V_As near the interface of coherently strained In₀.₅Ga₀.₅As on InP(001), 3.7 Å into the In0.5Ga0.5As from interface 1, at a site bonded to 2 Ga + 2 In by HSE06 (remark: one site in one model) → integrated spin density in charge state 0 1 μ_B, shortest distance between In atoms on opposite sides of the vacancy, charge state 0 3.02 Å, largest atomic Hirshfeld spin population, on Ga, charge state 0 0.33 μ_B
the reaction CH3CH2I* → CH3CHI* + H* on Mo(110) precovered with 2.3 acac per nm², 1.75 nm² cell, acac: acetylacetonate by rev-vdW-DF2 (remark: this method missed its lab check on clean surfaces' barriers; an adsorbed state may be short-lived; the layer has a lower arrangement that the search missed) → Ea,rev (from separately adsorbed products) 0.92 eV
InGaZnO₄ (indium gallium zinc oxide) (P2/m, no. 10), Co_Ga, Ga and Zn ordered in rows, charge -1, spin 3/2, about Cs symmetry, nucleus: O with 1 Co at 2.02 Å and 3 In at 2.16 to 2.19 Å, 2.02 Å from the atom with the most spin by PBEsol on HSE06 geometries → isotropic ¹⁷O hyperfine constant A_iso -15.7 MHz, axial component of the ¹⁷O hyperfine tensor, (A∥ − A_iso)/2 -2.47 MHz, oxygen-17 quadrupole coupling constant (QCC) 0.29 MHz, spin density integrated over the atom's Voronoi cell 0.070 electrons
adsorbate-free Ru(0001), band of the Si-H stretch of SiH bonded to three Ru (one mode per cell) at the reacting site before the step SiH3* → SiH2* + H* (earlier: SiH4 dissociates at its bond to H), 1.0 nm² cell by rev-vdW-DF2 (remark: other bonds also changed, which the equation doesn't show) → average bond length for the stretching mode 1.494 Å